{"compound": "Ca2Ru2O7", "space_group": "Fd-3m", "method": "r2SCAN", "calculated direct band gap [eV]": 0.16}